First-principles data

gas-phase reaction Mo(MeCp)(CO)(NO) + Si(NH2)(OSiH3)3 → MoH(NHSi(OSiH3)3)(MeCp)(CO)(NO), second reactant: a molecular model of an amino group on oxide; surface modeled: silicon oxynitride by PW6B95-D3(BJ)//ωB97X-D3(BJ) (remark: not checked against measurements) → activation enthalpy at 298 K (from separated reactants, singlet path) -23.3 kJ/mol
gas-phase silylation Co(tmeda)Cl2 + SiH2Cl2 → Co(SiHCl2)(tmeda)Cl + HCl, tmeda: tetramethylethylenediamine by ωB97M-V//ωB97X-D3(BJ) (remark: not checked against measurements) → activation enthalpy at 298 K (from separated reactants, quartet path) 145.1 kJ/mol
bimolecular gas-phase abstraction step CF3 + AlH(CH3)2 → CHF3 + AlH(CH2)(CH3) by ωB97M-V//ωB97X-D3(BJ) (remark: this method missed its lab check on activation energies) → activation enthalpy at 298 K (from separated reactants, doublet path) 27.0 kJ/mol
BClI2 + HI → BI3 + HCl (gas-phase protonolysis) by CCSD(T)//ωB97X-D3(BJ) (remark: the same calculation in ωB97M-V missed its lab check on activation energies; its basis overbinds saddles with such heavy atoms, so the barrier is probably too low) → activation enthalpy at 298 K (from separated reactants, singlet path) 96.2 kJ/mol
the gas-phase ligand exchange CrO2Cl2 + SiH2I2 → CrO2ClI + SiH2ClI by CCSD(T)//ωB97X-D3(BJ) (remark: not checked against measurements; its basis overbinds saddles with such heavy atoms, so the barrier is probably too low) → activation enthalpy at 298 K (from separated reactants, singlet path) 88.2 kJ/mol
BCl2CH3 + HCl → BCl3 + CH4 (gas-phase protonolysis) by r2SCAN-D4//ωB97X-D3(BJ) (remark: the same calculation in ωB97M-V missed its lab check on activation energies) → activation enthalpy at 298 K (from separated reactants, singlet path) 108.0 kJ/mol
GeH2F2 + HF → GeHF3 + H2 (gas-phase protonolysis) by CCSD(T)//ωB97X-D3(BJ) (remark: the same calculation in ωB97M-V missed its lab check on activation energies; its basis overbinds saddles with such heavy atoms, so the barrier is probably too low) → activation enthalpy at 298 K (from separated reactants, singlet path) 146.0 kJ/mol
bimolecular gas-phase abstraction step NH2 + Nb(CH3O)5 → NH3 + Nb(CH3O)4(HCHO) by PBE0-D3(BJ)//ωB97X-D3(BJ) (remark: the same calculation in ωB97M-V missed its lab check on activation energies) → activation enthalpy at 298 K (from separated reactants, doublet path) -32.0 kJ/mol
the gas-phase protolysis WO2(CH3O)Cl + CH3OH → WO2(CH3O)2 + HCl by PW6B95-D3(BJ)//ωB97X-D3(BJ) (remark: the same calculation in ωB97M-V missed its lab check on activation energies) → activation enthalpy at 298 K (from separated reactants, singlet path) 21.9 kJ/mol
NbCl5 + PH3 → Nb(PH2)Cl4 + HCl (gas-phase protonolysis) by r2SCAN-D4//ωB97X-D3(BJ) (remark: the same calculation in ωB97M-V missed its lab check on activation energies) → activation enthalpy at 298 K (from separated reactants, singlet path) 74.0 kJ/mol
Ta(OH)I4 + H2O → Ta(OH)2I3 + HI (gas-phase protonolysis) by ωB97M-V//ωB97X-D3(BJ) (remark: this method missed its lab check on activation energies) → activation enthalpy at 298 K (from separated reactants, singlet path) 0.7 kJ/mol
the gas-phase abstraction Pt(CH3)2(CO)2 + NH2 → Pt(CH2)(CH3)(CO)2 + NH3 by r2SCAN-D4//ωB97X-D3(BJ) (remark: the same calculation in ωB97M-V missed its lab check on activation energies) → activation enthalpy at 298 K (from separated reactants, doublet path) 6.4 kJ/mol
gas-phase ligand-exchange reaction WOCl4 + GeH4 → WH(O)Cl3 + GeH3Cl by ωB97M-V//ωB97X-D3(BJ) (remark: not checked against measurements; part of the path wasn't followed, so the barrier may be higher) → activation enthalpy at 298 K (from separated reactants, singlet path) 90.3 kJ/mol
bimolecular gas-phase abstraction step NH2 + Si(CH3)4 → NH3 + Si(CH2)(CH3)3 by PW6B95-D3(BJ)//ωB97X-D3(BJ) (remark: the same calculation in ωB97M-V missed its lab check on activation energies) → activation enthalpy at 298 K (from separated reactants, doublet path) 24.3 kJ/mol
gas-phase protolysis Sc(Me-amd)Cp2 + HCl → Sc(Me-amd)CpCl + CpH, Me-amd: N,N'-dimethylacetamidinate by PW6B95-D3(BJ)//ωB97X-D3(BJ) (remark: the same calculation in ωB97M-V missed its lab check on activation energies; a lower saddle may exist) → activation enthalpy at 298 K (from separated reactants, singlet path) 28.9 kJ/mol
the gas-phase abstraction SiCl(CH3)3 + SiCl3 → Si(CH3)3 + SiCl4 by PBE0-D3(BJ)//ωB97X-D3(BJ) (remark: the same calculation in ωB97M-V missed its lab check on activation energies) → activation enthalpy at 298 K (from separated reactants, doublet path) 75.3 kJ/mol